DFT results

## Rh(hfac)(CO)2* → Rh(CF3C(O)CC(CF3)O)(CO)2* + H* step on a rhodium(211) surface precovered with 4.5 silicon atoms per nm², 1.78 nm² cell, hfac: hexafluoroacetylacetonate
harmonic transition-state theory on r2SCAN+rVV10//rev-vdW-DF2 results
remark: the same calculation in rev-vdW-DF2 missed its lab check on clean surfaces' barriers; the slab's lower magnetic state isn't used; may be too fast, as any rise to the separated fragments isn't counted
log10 of the forward rate constant in s⁻¹ (200 °C): 4.6
log10 of the forward rate constant in s⁻¹ (300 °C): 6.1
log10 of the forward rate constant in s⁻¹ (400 °C): 7.1
log10 of the reaction probability per collision from the gas (300 °C): 0.0

## hexagonal Pd2Si (space group P-62m), Co replacing Pd, lowest-energy inequivalent site, rich limits bounded by the elemental phases or spontaneous vacancy formation, competing compounds not considered
RPBE on r2SCAN geometries results
remark: not checked against measurements
solution energy (Pd-rich, Co from bulk Co): 0.70 eV
solution energy (Si-rich, Co from bulk Co): -0.29 eV

## polar orthorhombic ZrO2 (space group Pca2₁), film orientation (101), biaxial strain 0%, switching mode uniform, path via Pbcm with O through the cation planes
HSE06 on r2SCAN+rVV10 geometries results
remark: not checked against measurements
switching barrier: 170.3 meV per formula unit

## gaseous SeMe(NiPr2), name: (diisopropylamido)(methyl)selenium
r2SCAN-D4//ωB97X-D3(BJ) results
remark: not checked against measurements; the ion is at best metastable
adiabatic ionization energy: 6.76 eV

## amorphous Ga-Zn mixed oxide with a molar Ga-to-Zn ratio of 1:5, Zn atom (bonded to 4 O; 2.54 Å from the defect) at interstitial H (charge +1; as a hydroxyl; nearest metals Zn at 2.4 Å, Zn at 2.5 Å, Zn at 2.5 Å, Zn at 2.6 Å and Zn at 2.6 Å)
r²SCAN results
remark: such values missed their lab check; a learned potential made the glass
quadrupole coupling C_Q of ⁶⁷Zn: 22.4 MHz
field-gradient asymmetry η: 0.54

## trigonal Ta2C (space group P-3m1), Nb impurity, Δμi ≤ 0 and vacancy E_f ≥ 0 as the only bounds on the rich limits, no limits from other compounds
optB86b-vdW on r2SCAN geometries results
remark: not checked against measurements; a lower, disordered structure isn't counted; this route is in doubt
equilibrium activation energy of diffusion as an interstitial, from its most stable site (Ta-rich): 10.45 eV
equilibrium activation energy of diffusion as an interstitial, from its most stable site (C-rich): 11.45 eV

## polar orthorhombic HfO2 (space group Pca2_1), F–Si defect pair (F_O–Si_Hf), C1-symmetric defect at the 3-fold O site, q = +1
HSE06 at r2SCAN's lattice results
mean distance from Si to 3 O neighbours (for the defect's Si): 1.627 Å
bond length F-Hf (the shortest at the defect): 2.072 Å

## cubic CoFe (space group Pm-3m), tensile loading in the [111] direction, uniaxial stress state
PBEsol results
remark: past the first instability in PBEsol
transverse strain (along [1-10], at 20% tensile strain): -4.2 %
transverse strain (along [1-10], at 22.5% tensile strain): -4.6 %
transverse strain (along [1-10], at 25% tensile strain): -5.1 %
transverse strain (along [1-10], at 27.5% tensile strain): -5.6 %
transverse strain (along [1-10], at 30% tensile strain): -6.1 %
transverse strain (along [1-10], at 32.5% tensile strain): -6.6 %